Formula  Space group  System  Functional  Remark  Result
(010)-oriented As1 Li1 Sr1 surface  Pnma  t_film = 9.0 Å  DFT-HSE06  -  surface formation energy 0.71 J/m2
TaIrCu2Ni2  Imm2  -  DFT-PBEsol  -  heat of formation -0.22 eV/atom
Sr1 Tl1  -  (110) slab, ≈8 Å thick, Sr → Li substitution at the outermost Sr sites  MS1  -  workfunction 3.42 eV
Mn1 Ni1 O8 Se2  P-3m1  neutral point defect Mn_Se, 36 atoms per supercell  r2SCAN0  not the ground state; doubtful: the run may have ended in a false, metastable or unconverged electronic or spin state  calculated widest DOS gap near the Fermi level E_F 2.515 eV; calculated HOMO-LUMO gap 2.515 eV; M_tot per cell 20 μB
BeHfSi  P63/mmc  (11-20) surface, 5.5 Å film  DFT-r2SCAN  -  workfunction 4.36 eV
(010)-oriented O7 Sc2 V2 surface  C2/m  t_film = 8.9 Å  HISS  -  valence band maximum below the vacuum level 5.74 eV
Ca2 Pt6 Si3  P31m  point defect Sn_Si, sublattice concentration 1/9  DFT-PBEsol  -  substitutional energy 1.21 eV
(100)-oriented Pt1 Rh2 surface  I4/mmm  t_film = 4.1 Å  DFT-HSE06  -  average DOS within approximately ±0.2 eV of the Fermi level 0.869 states/eV per atom
(10-11)-oriented hexagonal La2O3 surface  P-3m1  t_film = 11.8 Å  DFT-r2SCAN  -  valence band maximum below the vacuum level 2.23 eV
S1 Ta2  P4/nmm  2D sheet, 1L  DFT (LDA)  -  average DOS within approximately ±0.2 eV of the Fermi level 0.725 states/eV per atom
CdI2-type CaI2  P-3m1  -  rVV10  -  V/N 40.0 A^3/atom
As1 Cs3  P63cm  neutral point defect V_Cs (next to 4 As and 8 Cs), supercell of 24 atoms, under cesium-rich conditions  vdW-DF  doubtful: it includes the strain energy of another functional's geometry  formation energy 0.78 eV
(010)-oriented Ge1 La6 S2 Te3 surface  C2/m  t_film = 19.3 Å  DFT (LDA)  -  average DOS within approximately ±0.2 eV of the Fermi level 0.475 states/eV per atom
K2 Na2 S1 Se1  P4mm  neutral point defect Se_S, 48 atoms per supercell  DD-r2SCANH  -  calculated widest DOS gap near the Fermi level E_F 4.423 eV; calculated HOMO-LUMO gap 4.423 eV
Pb5Cd2Se2Te5  Cm  P substituting for Te (site 2 of 5), 1 in 15  DFT-HSE06  -  calculated widest DOS gap near the Fermi level E_F 0.537 eV; calculated HOMO-LUMO gap 0.000 eV
Au2 Mn1 Ni6 Pd3  Pmm2  -  DFT-PBEsol  -  mean interatomic distance between gold and its 12 nearest neighbouring atoms 2.676 Å